r2SCAN meta-GGA run on HfO6Sr2Ti (P4/mmm, tetragonal), +1% uniaxial strain along [100] finished: energy relative to the unstrained structure = 1.031 meV per atom, uniaxial stress (tension positive) = 2.726 GPa
PET-OMat-S (machine-learned potential) run on AlGa2N3 (P3m1, trigonal), -3% uniaxial strain along [11-20], other dimensions held finished: energy relative to the unstrained structure = 11.24 meV per atom, uniaxial stress (tension positive) = -10.88 GPa